{"formula": "RuRh2Pd", "sg": "R-3m, #166", "xc": "DFT (PBEsol)", "elastic constant C13 [GPa]": 143.1, "elastic constant C33 [GPa]": 513.0, "elastic constant C44 [GPa]": 112.4, "Poisson's ratio (Hill average)": 0.278, "longitudinal speed of sound in a polycrystal [km/s]": 6.131, "transverse speed of sound in a polycrystal [km/s]": 3.402}
{"formula": "CaGa2SnO6", "sg": "R-3", "xc": "r2SCAN meta-GGA", "electron effective mass [electron masses]": 0.36}
{"formula": "BaLaNO (100) surface", "sg": "Pca2_1, #29", "case": "7.4 Å thick", "xc": "HISS", "computed smallest direct gap [eV]": 1.718}
{"formula": "InAl2N2As", "sg": "Cm, #8", "case": "C_N defect (site 1 of 4), 1-in-12 replacement", "xc": "vdW-DF2", "density of states within about 0.4 eV of the Fermi level [states/eV per atom]": 0.069}
{"formula": "Au2Pd3Sn2", "sg": "C2/m", "case": "Ga substituting for Au, 1 in 8", "xc": "r2SCAN meta-GGA", "lattice constant a [Å]": 8.991, "lattice constant b [Å]": 4.143, "lattice constant c [Å]": 6.761, "mean distance from the doped site to its 12 nearest neighbours [Å]": 2.953, "change in volume per atom [%]": 0.678}
{"formula": "RhIn6", "sg": "P4/mmm", "case": "neutral In vacancy (site 1 of 3), 28-atom cell, Rh-rich", "xc": "SevenNet-l3i5 (machine-learned potential)", "remark": "doubtful: it relaxed to a cell whose proportions differ from the given one's by over 8%", "formation energy [eV]": 0.0}
{"formula": "La2GeMoO8", "sg": "I-4", "case": "neutral La vacancy (site 2 of 2), 24-atom cell", "xc": "r2SCAN meta-GGA", "mean outward shift of the defect site's first shell of neighbours [Å]": 0.166, "largest shift of a host atom [Å]": 0.454}
{"formula": "Fr2WBr6 (111) surface", "sg": "Fm-3m, #225", "case": "18.5 Å thick", "xc": "r2SCAN+rVV10", "work function [eV]": 4.1}
{"formula": "magnesium tetraboride", "sg": "Pnma, #62", "case": "N_B defect (4-fold site), 1-in-32 replacement", "xc": "r2SCAN meta-GGA", "substitution energy [eV]": 1.2}
{"formula": "Pb2HgSnTe4", "sg": "P2/m, #10", "xc": "HSE06 hybrid DFT", "remark": "doubtful: the cells may differ in a second way, such as a distortion that only some of them made, so their differences needn't come from the stated change", "computed band gap [eV]": 0.0}
{"formula": "Ti3W4 (0001) surface", "sg": "R-3m, #166", "case": "12.7 Å thick", "xc": "HSE06 hybrid DFT", "remark": "doubtful: it includes the strain energy of another functional's geometry", "surface energy [J/m²]": 3.4}
{"formula": "MoMnIrSi", "sg": "F-43m", "case": "(110) surface, 6.3 Å film", "xc": "DFT (PBEsol)", "remark": "doubtful", "magnetic moment [μB per atom]": 0.6}
{"formula": "NbW2Ta", "sg": "Immm, #71", "xc": "DFT-LDA", "density of states within about 0.4 eV of the Fermi level [states/eV per atom]": 0.750}
{"formula": "Ta4AuSiC2 (11-20) surface", "sg": "P-6m2, #187", "case": "7.9 Å thick", "xc": "DFT (PBEsol)", "computed band gap [eV]": 0.0}
{"formula": "CuMnBr6", "sg": "C2/m, #12", "case": "neutral V_Br defect (site 2 of 2), 24-atom cell, μi = μi(pure element)", "xc": "rVV10", "formation energy [eV]": 0.9}
{"formula": "Sn6S2SeTe3 (010) surface", "sg": "C2/m, #12", "case": "19.3 Å thick", "xc": "BEEF-vdW", "remark": "doubtful: it includes the strain energy of another functional's geometry", "surface energy [J/m²]": 0.3}